Calculated properties

With r²SCAN, we obtain for a Zn atom (with a share of the trapped electrons; neighbours O at 1.93, 1.97 and 2.09 Å; nearest metal Ga at 2.51 Å; 1.72 Å from the defect) at an O vacancy (charge 0; the missing O was bonded to 1 In, 1 Ga and 1 Zn; nearest metals Ga at 1.5 Å, Zn at 1.7 Å, In at 2.3 Å, Zn at 3.0 Å and Zn at 3.2 Å) in reduced-density amorphous InGaZnO4 (ρ = 5.24 g cm⁻³) (remark: such values missed their lab check; a learned potential made the glass; the structure isn't a minimum in HSE06) a ⁶⁷Zn C_Q of -15.0 MHz and an electric field gradient asymmetry parameter of 0.69.